compound & space group & case & method & remark & result \\
\hline
monoclinic Rb2TeO2F4 & C2/m & - & r2SCAN+D4 & - & m_e* 0.82 m_e \\
Li2ReBr6 & P-31m & - & rVV10 & not the ground state & formation energy per atom -1.13 eV atom⁻¹ \\
Ti3Zn3N & Fd-3m & Zr substituting for Ti, 1 in 12 & GGA-PBEsol & - & N(E) within ~0.4 eV of E_F 0.719 states/eV per atom \\
rhombohedral Ca3Ag2Al7 & R-3m & neutral V_Ca defect (16-fold site), 48-atom cell & r2SCAN+D3(BJ)-ATM+SOC & - & N(E) within ~0.4 eV of E_F 0.374 states/eV per atom \\
MgBePo2 & P-4m2 & - & revTPSS & - & calculated bandgap energy 1.17 eV \\
cubic Ti6PtSn & Pm-3 & Zn_Pt defect, 1 in 4 & MACE-MPA-0 (machine-learned potential) & - & energy of substitution 2.42 eV \\
monoclinic Pb8Sn2Se6TeS3 & Pm & - & GGA-PBEsol & - & V/N 27.7 Å³/atom \\
hexagonal MgCu6Zn6 & P6/mmm & neutral V_Zn defect (6-fold site), 39-atom cell, from the pure elements & HSE & doubtful: it includes the strain energy of another functional's geometry & formation energy E_f 1.02 eV \\
monoclinic CsHgBrI2 & P2_1/m & - & HSE & - & calculated bandgap energy 3.27 eV \\
monoclinic Cd2HgZnTe4 & Pm & neutral V_Hg defect, 32-atom cell & DSH & doubtful & cell spin magnetic moment 2 μ_B \\
tetragonal ordered AlAs0.75Sb0.25 & I-42m & P_As defect (site 1 of 2), 1 in 15 & DFT-LDA & doubtful: it includes the strain energy of another functional's geometry & energy of substitution -0.12 eV \\
CsLiCd3O4 & Cm & (010) surface, 3.7 Å film & HSE & - & calculated direct band gap 2.630 eV \\